Calculated properties

CsH<sub>2</sub>PO<sub>4</sub> (space group P2<sub>1</sub>)
functional: r2SCAN meta-GGA
electrons per atom (filled shells, Cs 5p): 6.0
band centre from the valence band top (filled shells, Cs 5p): -5.74 eV
electrons per atom (filled shells, H 1s): 0.4
band centre from the valence band top (filled shells, H 1s): -7.72 eV
electrons per atom (filled shells, P 3p): 1.1
band centre from the valence band top (filled shells, P 3p): -5.02 eV

SrCaZn<sub>2</sub>Bi<sub>4</sub> (space group I4mm)
functional: r2SCAN+rVV10
nearest neighbours (Zn–Bi): 2.85 Å
nearest neighbours (Bi–Bi): 3.18 Å
nearest neighbours (Ca–Bi): 3.36 Å
nearest neighbours (Sr–Bi): 3.42 Å